Simulation summary

When As substituting for Te (site 3 of 3) in Ga4Te3S (P3m1) (8.33% As) is calculated with PBE+D3(BJ) (remark: doubtful: the moment doesn't fit the electron count, so bands are partly filled on this k-mesh), the net μ_spin per cell is 0.552 μB and the maximum site-projected spin moment is 0.032 μB.
We ran DFT-PBEsol on Si2CGe (Pmn21) and found that its volume is 15 Å³ per atom.
We ran PET-OMat-S (machine-learned potential) on Ag₂NiSn (P4/nmm) and found that its E_f is 0.0 eV per atom.
We ran PET-OMAD-S (machine-learned potential) on the (100) surface plane of InLi₃ (I4/mmm) (6.3 Å film) and found that its surface energy per unit area is 0.6 J/m².